formula & symmetry & case & functional & remark & result \\
\hline
O at an interstitial site in amorphous In-Ga oxide (In:Ga = 1:2 at. ratio) & - & site whose q = 0 relaxed structure is a peroxide, Ga–O distances 1.91 and 1.94 Å to one O and 1.99 and 2.03 Å to its partner, n-type limit with EF at the CBM, ½O₂ reservoir & r2SCAN & a learned potential made the glass; not checked against measurements, and a related check on crystals missed; a single hole may be bound too weakly; one site in one model & formation energy (charge -1) 0.26 eV \\
EtCOOH adsorbed on amorphous Al2O3 with 7.2 OH per nm² & - & coverage 0.90 per nm², intact & r²SCAN+rVV10 & one small patch, and a learned potential made the glass; the surface is metastable, as it has a lower form & shortest bond from adsorbate O to surface Al 1.90 Å; shortest hydrogen bond (O-H···O, from the adsorbate's H to the acceptor) 1.53 Å; largest change in O-H bond length on adsorption 0.076 Å; largest change in C-O bond length on adsorption -0.066 Å \\
Ti(NMe2)4 adsorbed on bare Mo(110) & - & non-dissociative adsorption, θ = 0.89 nm⁻² & rev-vdW-DF2 & - & shortest bond from adsorbate Ti to surface Mo 2.86 Å \\
thermal atomic layer deposition of NiSi from Ni(CH₂CHCH₂)₂, followed by Si₂Cl₆ and then H₂, on the mixed Ni/Si-terminated NiSi(111) surface & - & doses: 10 Pa for 2 s then 100 Pa for 10 s then 100 Pa for 10 s, with 5 s purges & a mean-field microkinetic model on rev-vdW-DF2 (worse than guessing on published processes) & this model missed its lab check; growth from the precursor alone may be false; the model has no sink for the precursor's carbon, so any that stays limits growth; no growth of NiSi, with solid C favoured; that may be false, as this functional puts deposition too far uphill & net Ni growth per cycle (100 °C) 0.00 atoms/nm²; net Si growth per cycle (100 °C) 0.00 atoms/nm²; net Ni growth per cycle (200 °C) 0.00 atoms/nm²; net Si growth per cycle (200 °C) 0.00 atoms/nm² \\
free-standing (01-11) film of 6 cation layers cut from hexagonal (P-3m1) La2O3 & - & indices based on a 3.9 × 3.9 × 6.1 Å unit cell, 2×1 supercell, coverage of 3 HCl per 55 Å² on each side & r²SCAN+rVV10 & not checked against measurements; sensitive to the arrangement of H & change from the bulk in the spacing between cation layers 1 and 2 (counted from the face with the higher vacuum level) 1.6 %; change from the bulk in the spacing between cation layers 2 and 3 (counted from the face with the higher vacuum level) 1.7 %; change from the bulk in the spacing between cation layers 3 and 4 (counted from the face with the higher vacuum level) -0.5 %; change from the bulk in the spacing between cation layers 4 and 5 (counted from the face with the higher vacuum level) 1.7 %; change from the bulk in the spacing between cation layers 5 and 6 (counted from the face with the higher vacuum level) 1.8 % \\
TiCl₄ on the γ-TiAl(110) surface terminated by Al & - & - & RPBE//rev-vdW-DF2 & the same calculation in rev-vdW-DF2 missed its lab check & adsorption energy (negative if bound) -1.27 eV; formation energy (against Ti(s), HCl(g) and H2(g)) -5.94 eV \\
diamond cubic Si & Fd-3m & vacancy of Si next to interstitial Li, net spin 3 μB at charge 0 and 2 μB at charge -1 & HSE06 & the spin is unsure & transition level above valence band (0/-1) 0.69 eV; transition level below conduction band (0/-1) 0.45 eV \\
amorphous In-Ga-Zn-O (In:Ga:Zn = 2:3:1) & - & Ga atom (bonded to 6 O; 3.79 Å from the defect) at an O vacancy holding one H (charge -1; as H on metal; the missing O was bonded to 2 In and 1 Ga; nearest metals Ga at 1.8 Å, In at 2.2 Å, In at 2.2 Å, Ga at 3.4 Å and In at 3.5 Å) & HSE06 on r²SCAN geometries & such values missed their lab check; a learned potential made the glass; it may ionize in a larger cell; metals trap two of the electrons, and in HSE06 such forms are almost never as stable as charge +1; includes a lasting rearrangement of the glass & quadrupole coupling C_Q of ⁷¹Ga 9.3 MHz \\
SiI3CH3 adsorbed on Si-terminated NbSi2(10-12) & - & - & r²SCAN+rVV10//rev-vdW-DF2 & the same calculation in rev-vdW-DF2 missed its lab check; an adsorbed state has a lower form, perhaps behind a barrier & adsorption energy (negative if bound) -0.78 eV; formation energy (against CH4(g), SiH4(g), HI(g) and H2(g)) -2.81 eV \\
α-cristobalite SiO₂(101) surface with 4.9 single silanol groups per nm² & - & C atom (in a molecule with no bond to the surface; bonded to 3 H and N; one of 4 alike) of intact adsorbed SiMe2(NMe2)2, 0.61 nm⁻² coverage & HSE06 ΔSCF on r²SCAN+rVV10 geometries & its lab check passed, but had no case like this & core-level C 1s binding energy (from the vacuum level of the adsorbate-free surface, calibrated to one measured line) 291.13 eV \\
H-transfer step from adsorbed CH₂CCH₂ to the Ru(101̄1) surface, CH₂CCH₂* → CH₂CCH* + H* & - & - & harmonic transition-state theory on rev-vdW-DF2 & this method missed its lab check on barriers & log10 of the forward rate constant in s⁻¹ (200 °C) 11.3; log10 of the forward rate constant in s⁻¹ (300 °C) 11.7; log10 of the forward rate constant in s⁻¹ (400 °C) 11.9; log10 of the backward rate constant in s⁻¹ (300 °C, per site at unit coverages) 6.4; log10 of the reaction probability per collision from the gas (300 °C) 0.0 \\
m-zirconia & - & Moᵢ defect & HSE06 & a lower state may be missing; less sure for a partly filled d or f shell; a charge may not be stable; the host's gap may be too narrow; this method missed its lab check & transition level above valence band (+5/+4) 1.72 eV; transition level below conduction band (+5/+4) 3.54 eV; transition level above valence band (+4/+3) 1.88 eV; transition level below conduction band (+4/+3) 3.38 eV \\
Cl-transfer step from adsorbed SiCl(CH₃)₂ to the Co(0001) surface, SiCl(CH₃)₂* → Si(CH₃)₂* + Cl* & - & - & harmonic transition-state theory on RPBE//rev-vdW-DF2 & - & log10 of the forward rate constant in s⁻¹ (200 °C) 11.5; log10 of the forward rate constant in s⁻¹ (300 °C) 11.6; log10 of the forward rate constant in s⁻¹ (400 °C) 11.7; log10 of the backward rate constant in s⁻¹ (300 °C, per site at unit coverages) 8.7 \\
Cl_O in amorphous In-Ga-Zn-O (In:Ga:Zn = 1:3:6) & - & O site with Ga–O = 1.83 Å, Zn–O = 2.04 Å and In–O = 2.13 Å before defect formation & r2SCAN & a learned potential made the glass; not checked against measurements; one site in one model & reaction energy of filling the O vacancy (negative if favourable) (from ½Cl2, charge 0 when empty and +1 when filled, Fermi level at the conduction band minimum) -2.94 eV; reaction energy of filling the O vacancy (negative if favourable) (from ½Cl2, charge +2 when empty and +1 when filled, Fermi level at the conduction band minimum) -2.56 eV \\
stack of monoclinic HfO2(001) on amorphous SiO2 & - & interface ID: 1 & r2SCAN & one small model of the interface; the same calculation in HSE06 missed its lab check & valence band offset (VBM of monoclinic HfO2 less that of amorphous SiO2) 0.45 eV; conduction band offset (CBM of amorphous SiO2 less that of monoclinic HfO2) 1.33 eV \\
freestanding HfO₂ membrane with (011) faces and 8 cation layers, derived from the monoclinic P21/c polymorph & - & biaxial strain ε = +1.5%, bare surfaces & one-shot HSE06 on r²SCAN+rVV10 orbitals and geometries & this method missed its lab check; the k-mesh can miss a band edge & ionisation energy (from the bulk band edge, mean of both faces) 6.98 eV \\
gaseous AlMe2(NiPr2) & - & name: (diisopropylamido)dimethylaluminium & r²SCAN-D4//ωB97X-D3(BJ) & not checked against measurements & adiabatic ionization energy 6.96 eV \\
F_O in amorphous In-Ga-Zn-O (In:Ga:Zn = 1:2:1) & - & charge -1, as a fluoride ion, with two electrons trapped near it, with F bonded to Ga at 1.82 Å, In at 2.56 Å & r2SCAN & a learned potential made the glass; in a larger cell the conduction band may take its electrons & highest harmonic wavenumber of the defect's atoms, with the host held 496 cm-1; Bader charge of that F -0.80 e \\
RuOI⁺ formation from gas-phase RuOI₂ (e⁻ + RuOI₂ → RuOI⁺ + I + 2e⁻) & - & - & CCSD(T)//ωB97X-D3(BJ) & not checked against measurements; some of this molecule's thresholds have a large triples correction; a ground state's spin is unsure & thermochemical threshold energy at 0 K 11.36 eV \\
bare TiN(100) & - & reaction Ru(dmbd)(CO)3 → Ru(dmbd)(CO)2* + CO* (dissociative adsorption; dmbd = 2,3-dimethylbutadiene), 1.16 nm² cell & r²SCAN+rVV10 & - & Bader charge of the reacting Ti atom at the transition state 1.85 e; Bader charge of the reacting N atom at the transition state -1.71 e; Bader charge of the reacting Ru atom at the transition state 0.73 e; Bader charge of the reacting C atom at the transition state 0.62 e \\
clean (111) surface of copper & - & Cl atom (in ClSi; bonded to Si) of reacted SiCl2 (split into ClSi (on Cu) and Cl (on Cu)), 1.14 nm⁻² coverage & PBEsol ΔSCF on r²SCAN+rVV10 geometries & not checked against measurements; other products may be lower & core-level Cl 2p3/2 binding-energy shift (relative to Cl bonded to Si in gaseous SiCl2, after adding the adsorbate-free surface's work function) -2.07 eV \\
stack of α-In2Se3-type In2S3 (fourfold side up), α-In2Se3-type In2S3 (fourfold side down) and α-In2Se3-type In2S3 (fourfold side up) (bottom to top) in AcBbA BcCaB CbAaC stacking & - & anion positions in capital letters, lowest atomic plane first & LDA & not checked against measurements & mean electrostatic potential at layer 2's atoms minus layer 1's (from the bottom) 24.9 mV; mean electrostatic potential at layer 3's atoms minus layer 2's (from the bottom) 13.5 mV \\
the gas-phase dissociative ionization e⁻ + CH2ClBr → CH2Cl⁺ + Br + 2 e⁻ & - & - & CCSD(T)//ωB97X-D3(BJ) & - & thermochemical threshold energy at 0 K 11.39 eV \\
Ca2Hg & Pnma & r2SCAN structure, axes b < a < c & PBEsol & - & product ρλ of resistivity and mean free path (constant mean free path, along a) 29.9 ×10⁻¹⁶ Ω m²; product ρλ of resistivity and mean free path (constant mean free path, along b) 14.4 ×10⁻¹⁶ Ω m²; product ρλ of resistivity and mean free path (constant mean free path, along c) 31.7 ×10⁻¹⁶ Ω m²; product ρλ of resistivity and mean free path (constant mean free path, from the conductivity's mean over directions) 22.3 ×10⁻¹⁶ Ω m² \\